HSE06 (relaxed in HSE06) predicts that one N atom replacing one O atom in a-InGaZnO$_4$ cooled at a rate of 3 K ps⁻¹ (host O site with Ga/Zn/Zn/In neighbours originally at 1.85/1.97/2.14/2.21 Å) (remark: a learned potential made the glass; not checked against measurements, and a related check on crystals missed; one site in one model; includes a lasting rearrangement of the glass) has a correlation energy U of 0.20 eV.